Computed values

Compound; Space group; Case; Functional; Remark; Result
CrIr5; -; film, in (10-10) orientation,, thickness ≈ 12 Å, indexed as {11-20} in the underlying hexagonal cell; DFT (LDA); -; density of states within about 0.2 eV of the Fermi level 1.258 states/eV per atom
BaMg2AgZn; I4mm, tetragonal; (100)-oriented surface, film 9.1 angstroms in thickness; DFT (r2SCAN); -; density of states within about 0.2 eV of the Fermi level 0.584 states/eV per atom
NbMo4Cr; P4/mmm; (101) surface, 11.8 Å film; DFT (LDA); -; density of states within about 0.2 eV of the Fermi level 0.812 states/eV per atom
Nb5Sn; Cmmm, orthorhombic; (100)-oriented surface, film 6.9 angstroms in thickness; DFT (r2SCAN); -; density of states within about 0.2 eV of the Fermi level 1.025 states/eV per atom
Ti2Mo2Rh; I4/mmm; (110) surface, 8.8 Å film; DFT (r2SCAN); -; density of states within about 0.2 eV of the Fermi level 0.745 states/eV per atom
Au8Sb; -; film, in (110) orientation,, about 13 Å thick, with palladium in place of the outermost gold; HISS; -; density of states within about 0.2 eV of the Fermi level 0.242 states/eV per atom
TaWS4; Pmmn, orthorhombic; two-dimensional (2D) nanosheet, layer count 3; r2SCAN+D3(BJ); -; density of states within about 0.2 eV of the Fermi level 0.359 states/eV per atom
MgSc3Ru2; P4/mmm, tetragonal; -; optPBE-vdW; doubtful; density of states within about 0.2 eV of the Fermi level 0.640 states/eV per atom
Rh2Pd; P-3m1, trigonal; (0001)-oriented surface, film 19.8 angstroms in thickness; r2SCAN+SOC; -; density of states within about 0.2 eV of the Fermi level 1.726 states/eV per atom
Nb2MoZn; P4/mmm, tetragonal; (110)-oriented surface, film 11.5 angstroms in thickness; r2SCAN+SOC; -; density of states within about 0.2 eV of the Fermi level 0.730 states/eV per atom
SrAuP; P-6m2, hexagonal; -; hybrid DFT (HSE06); -; density of states within about 0.2 eV of the Fermi level 0.095 states/eV per atom
NaCl-type USb; -; (001)-oriented surface, film 9.1 angstroms in thickness; DFT (r2SCAN); doubtful: the cell isn't fully relaxed; "density of states within about 0.2 eV of the Fermi level 1.311 states/eV per atom; spin polarisation near the Fermi level 89.11 %; largest spin moment on one atom 2.723 μB"
Nb2Cu; -; film, in (001) orientation,, about 9 Å thick, with vanadium in place of the outermost niobium; hybrid DFT (HSE06); -; "density of states within about 0.2 eV of the Fermi level 0.460 states/eV per atom; spin polarisation near the Fermi level -20.60 %; largest spin moment on one atom 2.324 μB"
LaOsGe3; I4mm; -; rMS-RPBEl; -; density of states within about 0.2 eV of the Fermi level 0.373 states/eV per atom
AgCu4; P4/nmm, tetragonal; -; DFT-PBEsol; -; density of states within about 0.2 eV of the Fermi level 0.303 states/eV per atom
TaWMo; I4mm, tetragonal; (110)-oriented surface, film 13.5 angstroms in thickness; DFT-PBEsol; -; density of states within about 0.2 eV of the Fermi level 0.624 states/eV per atom
LaAu; -; (001) film, about 9 Å thick; DFT (r2SCAN); -; density of states within about 0.2 eV of the Fermi level 0.981 states/eV per atom
V2Ru2Ga; Cmcm, orthorhombic; (110)-oriented surface, film 5.9 angstroms in thickness; DFT (r2SCAN); -; density of states within about 0.2 eV of the Fermi level 0.786 states/eV per atom
Pd6SnTe2; I4mm, tetragonal; (100)-oriented surface, film 4.0 angstroms in thickness; DFT-PBEsol; -; density of states within about 0.2 eV of the Fermi level 0.620 states/eV per atom
Mg5Ag4Zn; P4/mmm, tetragonal; (101)-oriented surface, film 9.8 angstroms in thickness; MGGAC; -; density of states within about 0.2 eV of the Fermi level 0.381 states/eV per atom
Co2Ag; P-3m1; (10-10) surface, 4.5 Å film; DFT (r2SCAN); -; "density of states within about 0.2 eV of the Fermi level 0.675 states/eV per atom; spin polarisation near the Fermi level -61.82 %; largest spin moment on one atom 2.089 μB"
PtAg; R-3m, rhombohedral; -; HSEsol; -; "density of states within about 0.2 eV of the Fermi level 0.425 states/eV per atom; mean Fermi velocity 8.242 10⁵ m/s"
TaCu; -; (101) film, about 10 Å thick ({221} on the underlying cubic axes), with Ag for the outermost Cu; hybrid DFT (HSE06); -; density of states within about 0.2 eV of the Fermi level 0.602 states/eV per atom
CoNi2; I4_1/amd, tetragonal; (001)-oriented surface, film 15.5 angstroms in thickness; DFT-PBEsol; -; "density of states within about 0.2 eV of the Fermi level 1.377 states/eV per atom; spin polarisation near the Fermi level -74.54 %; largest spin moment on one atom 1.961 μB"